First-principles data

| Compound | Space group | Case | Method | Remark | A_iso(¹⁷⁷Hf) [MHz] | Dipolar ¹⁷⁷Hf hyperfine coupling constant T (A∥ = a_iso + 2T) [MHz] |
|---|---|---|---|---|---|---|
| monoclinic HfO2 | P21/c | In on Hf's site next to In on Hf's site, charge -1, spin 1/2, about C1 symmetry, nucleus: Hf with 7 O at 2.04 to 2.22 Å, 2.12 Å from the atom with the most spin | HSE06 | this charge is never the stable one; the isotropic part lacks core polarization | -20.1 | -0.77 |